wurtzite ZnO [P63mc], Mn on Zn's site, charge +1, 4 unpaired electrons / HSE06 (remark: from a small supercell, whose images affect the defect strongly) / on-site force constant of Mn (softest direction) 10.1 eV/Å² / on-site force constant of Mn (intermediate direction) 16.4 eV/Å² / on-site force constant of Mn (stiffest direction) 17.7 eV/Å²
GaN (gallium nitride), W$_\text{Ga}$, q = +1, S = 2/2, n$_{def}$ = 1×10²⁰ cm⁻³, without phonon–carrier scattering, orientational average / HSE06 (partly with r2SCAN force constants) + T-matrix and Boltzmann transport (remark: the same calculation in r2SCAN missed its lab check on dopants that give free carriers; leaves out scattering by the defect's spin or reorientation; from a small supercell, whose images affect the defect strongly) / lattice thermal conductivity at 300 K (with only the defect's mass change) 116 W/(m K)
fluorinated ($\bar{1}$11) face of monoclinic-phase HfO$_{2}$ carrying 18.3 fluorine atoms per square nanometer, N atom (bonded to 2 C and Zr, and to Hf of the surface; one of 2 alike) of intact adsorbed Zr(NMe2)4, surface concentration Γ = 0.76 nm⁻² / HSE06 ΔSCF on r2SCAN+rVV10 geometries (remark: not checked against measurements; the surface is metastable, as it has a lower form; a bond of the surface opens) / core-level N 1s binding-energy shift (relative to N bonded to 2 C and Zr in gaseous Zr(NMe2)4) 2.17 eV
Re [P6$_{3}$/mmc, no. 194], freestanding [0001]-oriented nanowire, 0.74 nm in diameter,, periodic cell containing 13 atoms / r2SCAN (remark: not checked against measurements; magnetic here, unlike the bulk, perhaps spuriously) / excess energy over the bulk crystal (0 K) 1.718 eV/atom / excess energy per nominal surface area (0 K) 3.46 J/m²
formation of GaF$_{2}$ and SiCl$_{3}$F from GaF$_{3}$ and SiCl$_{3}$ via gas-phase abstraction / PBE0-D3(BJ)//ωB97X-D3(BJ) (remark: the same calculation in ωB97M-V missed its lab check on activation energies) / activation enthalpy at 298 K (from separated reactants, doublet path) -29.9 kJ/mol
antipolar ZrO$_{2}$, orthorhombic, SG 61 (Pbca), in-plane cell vectors of the polar phase's (101) plane scaled by -1% biaxial strain, own orientation of lowest energy / LDA (remark: not checked against measurements) / energy relative to the polar Pca21 film -16.9 meV per formula unit
Sc(OH)F(H$_{2}$O)–NHSc(OH)$_{2}$(H$_{2}$O) + H2O (aqueous Sc–N cleavage, ScN cluster model), extra explicit H2O: 3, medium: pure water, reaction: hydrolysis / LC-ωPBE-D3(BJ)/SMD//B3LYP-D4 (remark: this method missed its lab check; includes the metal's uptake of water; the metal may hold too few waters; forms with a further bridge, which can be much lower, were left out) / Gibbs energy of the reactant complex relative to the separated reactants (25 °C) -67.8 kJ/mol / Gibbs energy of the transition state relative to the separated reactants (Sc-N breaks and H transfer, 25 °C) -11.4 kJ/mol / Gibbs energy of the product complex relative to the separated reactants (25 °C) -130.5 kJ/mol
reaction AlH(N(CH3)2)* → Al(N(CH3)2)* + H* on Al-terminated D023-ZrAl3(110) / r2SCAN+rVV10//rev-vdW-DF2 (remark: the same calculation in rev-vdW-DF2 missed its lab check) / activation barrier from the adsorbed reactant 0.75 eV
MgZn7Se8 [F-43m], interstitial B, an ordered alloy, in the growth that favours it most, with chemical potentials relative to the elements of 0 eV for B / r2SCAN with HSE06 band edges (remark: a lower state may be missing; the guest may have taken a host atom's site; not checked against measurements) / formation energy with Fermi level at valence band top (charge +3) 0.74 eV
AlAs (aluminum arsenide), Cr$_\text{Al}$, q = -1, S = 4/2, without phonon–carrier scattering, n$_{def}$ = 1×10²⁰ cm⁻³ / HSE06 (partly with r2SCAN force constants) + T-matrix and Boltzmann transport (remark: the same calculation in r2SCAN missed its lab check on dopants that give free carriers; leaves out scattering by the defect's spin or reorientation; from a small supercell, whose images affect the defect strongly; the force constants are rough) / mean phonon-defect scattering rate from the mass change alone (0.5 THz) 0.0018 ns⁻¹ / mean phonon-defect scattering rate from the mass change alone (1 THz) 0.034 ns⁻¹ / mean phonon-defect scattering rate from the mass change alone (1.5 THz) 0.23 ns⁻¹ / mean phonon-defect scattering rate from the mass change alone (2 THz) 1.3 ns⁻¹ / mean phonon-defect scattering rate from the mass change alone (3 THz) 10 ns⁻¹ / mean phonon-defect scattering rate from the mass change alone (4 THz) 6.2 ns⁻¹
C-type Sc$_{2}$O$_{3}$, F$_\text{O}$-H$_\text{i}$ pair, charge -1, C1 symmetry, local vibrational mode: the 3rd highest of 3 / PBEsol at r2SCAN's lattice / harmonic wavenumber (80-site cell, one k-point) 899 cm-1
α-AlF$_{3}$(01$\bar{1}$2) plus one AlF$_{3}$ unit, ligand transfer F* + BCl3 → Cl* + BFCl2, which hands Cl to the added Al atom (originally bonded to 5 F; already with 1 Cl in place of as many F), periodic surface cell, 1.92 nm² in area / r2SCAN+rVV10 (remark: the saddle may be that of another motion) / zero-point correction to the activation barrier (from the adsorbed state) -0.01 eV / zero-point correction to the transition-state energy (relative to the separated reactants) 0.02 eV
amorphous mixed oxide of indium, gallium and zinc in the atomic proportions 10:1:1, In atom (bonded to 5 O; 3.48 Å from the defect) at an O vacancy holding one H (charge -1; as H on metal; the missing O was bonded to 4 In; nearest metals In at 1.7 Å, In at 1.9 Å, In at 2.6 Å, In at 2.6 Å and In at 4.0 Å) / r2SCAN (remark: such values missed their lab check, which had only other elements; a learned potential made the glass; it may ionize in a larger cell; metals trap two of the electrons, and in HSE06 such forms are almost never as stable as charge +1) / quadrupole coupling C_Q of ¹¹⁵In 142 MHz / field-gradient asymmetry η 0.65
OH-terminated α-cristobalite SiO$_{2}$(101) with 4.9 single Si-OH groups per nm², band of the O-H stretch of hydrogen-bonded OH bonded to Si (one mode per cell) at the reacting site after the step O-SiMe3* + WF6 → O-WF5* + SiMe3F (earlier: SiMe3(NMe2) binds at O-H and loses NMe2 as HNMe2), computational cell 1.6 nm² in area / r2SCAN+rVV10 (remark: such values missed their lab check in r2SCAN+rVV10; the product may have lower forms; rough for a hydrogen-bonded group) / anharmonic wavenumber (Morse estimate) 3591 cm-1
otherwise clean Ge(111)-2×2 with adatoms, reaction Br* + H* → HBr(g) (recombinative desorption) at an adatom and the nearest rest atom (Ge-Br and Ge-H), 1.66 nm² cell / r2SCAN+rVV10 (remark: this method missed its lab check on barriers; no saddle was found) / activation barrier 1.64 eV
BAs (F-43m) with Se on 6.25% of the As sites (2.3×10²¹ cm⁻³), periodic array of neutral dopants, at the undoped r2SCAN lattice / r2SCAN (remark: the same calculation in HSE06 missed its lab check) / change from spin-orbit coupling in the optical effective mass (undoped host with as many electrons in rigid bands) 0.0 %
amorphous gallium-zinc oxide (5:1 Ga:Zn), Ga atom (bonded to 5 O; 3.62 Å from the defect) at an O vacancy holding one H (charge +1; as H on metal; the missing O was bonded to 3 Ga; nearest metals Ga at 1.6 Å, Ga at 1.9 Å, Ga at 3.0 Å, Ga at 3.2 Å and Ga at 3.6 Å) / LAK on r2SCAN geometries (remark: such values missed their lab check; a learned potential made the glass; includes a lasting rearrangement of the glass) / quadrupole coupling C_Q of ⁷¹Ga -13.7 MHz
surface reaction CH$_{2}$OH* → HCHO* + H* over θ-CuAl$_{2}$(101) (Al/Cu termination) / optB88-vdW//rev-vdW-DF2 (remark: the same calculation in rev-vdW-DF2 missed its lab check) / activation barrier from the adsorbed reactant 0.61 eV
hydroxylated α-Al2O3(0001), with 15.3 bridging OH per nm², band of the C-O stretch of CO bonded to Ru (the higher in wavenumber of 2 such; one mode per cell) at the reacting site after the step Ru(dmbd)(CO)3 → Ru(dmbd)(CO)2* + CO (dmbd = 2,3-dimethylbutadiene), 1.4 nm² cell / PBEsol (remark: the product may have lower forms) / mean length of the stretching bonds 1.166 Å
a 5-atom Sn cluster on Pt(111), unreacted with the surface / PBEsol (remark: the same calculation in r2SCAN+rVV10 missed its lab check) / energy of the heaped or upright form less the flat-lying form 2.20 eV
aqueous half-reaction [WOF2(OH)2]⁻ + H2O + e⁻ ⇌ [WF2(OH)4]²⁻ / ωB97M-V/SMD//B3LYP-D4 with no outer waters and a literature proton hydration energy (remark: this method missed its lab check; the method's mean absolute error on like measurements is 0.49 V) / standard reduction potential vs SHE -1.56 V
HfZrO$_{4}$ (hafnium zirconium oxide) [Pc, no. 7], La$_\text{Zr}$-Sc$_\text{Hf}$ pair, polar orthorhombic phase, Hf and Zr in alternate (001) planes, charge 0, atom: Sc with 7 O at 2.01 to 2.31 Å, part of the defect / HSE06 ΔSCF on r2SCAN geometries (remark: such values missed their lab check, which had only other elements) / core-level Sc 2p binding-energy shift (relative to Sc on Hf's site at charge -1) 0.12 eV
amorphous Ga2O3, O atom (bonded to 3 Ga at 1.84 to 1.87 Å), defect-free, quenched sample 6 / HSE06 on r2SCAN geometries (remark: such values missed their lab check; a learned potential made the glass) / quadrupole coupling C_Q of ¹⁷O 5.14 MHz
gaseous Ru(NH2)2Cl2 / ωB97X-D3(BJ) / dipole moment 5.42 D